Simulation summary

At the DFT (PBEsol) level, Ge5Si [P21, #4] shows a volume of 19.9 A^3/atom.